TaWSi2 (space group Amm2) by DFT-HSE06 → formation energy -0.21 eV per atom
hexagonal Nb1 Ni1 P2 (space group P6$_{3}$/mmc) by vdW-DF2 → formation energy -0.55 eV per atom
orthorhombic As1 Bi2 Na3 Sr3 Zn3 (space group Imm2) by DFT-PBEsol → formation energy -0.42 eV per atom
trigonal Al2 O9 Sr3 Ti1 (space group P$\bar{3}$m1) by DFT-HSE06 → formation energy -2.78 eV per atom
cubic Cu1 Pd7 (space group Fm$\bar{3}$m) by PET-OMat-S (machine-learned potential) → formation energy -0.04 eV per atom
Cu2BrI (space group P42cm) by PBEsol+D3(BJ) → formation energy -0.19 eV per atom
cubic Li1 Nb1 Os1 Si1 (space group F$\bar{4}$3m) by SCAN → formation energy -0.60 eV per atom
TaGe (space group I41/amd) by mBEEF → formation energy 0.01 eV per atom
cubic F6 Mg1 Pb1 (space group Fm$\bar{3}$m) by DFT-r2SCAN → formation energy -2.74 eV per atom
tetragonal Al1 C4 Ca2 (space group I4/mmm) by RPA@r2SCAN → formation energy 1.24 eV per atom
tetragonal Al2 Pt1 Ru3 Ti2 (space group I$\bar{4}$m2) by DFT-HSE06 → formation energy -1.15 eV per atom
tetragonal Al1 Na1 Si1 (space group P4/nmm) by DFT (LDA) → formation energy -0.11 eV per atom